crystal  functional  remark  thermodynamic energy threshold E_thr at 0 K [eV]
dissociation of an isolated TaF3 molecule into TaF2 and F⁻ upon capture of a free electron  PBE0-D3(BJ)//ωB97X-D3(BJ)  not checked against measurements; a ground state's spin is unsure  3.10
gas-phase dissociative ionization e⁻ + ZnMe(SH) → ZnMe⁺ + SH + 2 e⁻  PBE0-D3(BJ)//ωB97X-D3(BJ)  not checked against measurements  10.95
electron-induced breakup of a free RuH2Cl2 molecule into structurally rearranged RuH2Cl⁺, a neutral chlorine atom and 2 outgoing electrons  ωB97M-V//ωB97X-D3(BJ)  not checked against measurements; a ground state's spin is unsure  11.86
the gas-phase dissociative electron attachment e⁻ + SiMe2(OSiH3) → SiMe(OSiH3) + CH3⁻  r2SCAN-D4//ωB97X-D3(BJ)  not checked against measurements  2.56